DFT results

| Crystal | System | Theory | Remark | Initial-state In 1s binding-energy shift (relative to its element's mean in the defect-free film) [eV] | Initial-state In 1s binding-energy shift (relative to the same atom without the defect) [eV] |
|---|---|---|---|---|---|
| amorphous InGaZnO4 | In atom (bonded to 6 O; 3.64 Å from the defect) at an O vacancy (charge 0; the missing O was bonded to 1 In, 1 Ga and 1 Zn; nearest metals Ga at 1.7 Å, Zn at 1.8 Å, In at 2.4 Å, Zn at 3.2 Å and In at 3.4 Å) | DFT-r2SCAN | not checked against measurements; a learned potential made the glass; with the core hole its sign may differ | -0.40 | -0.14 |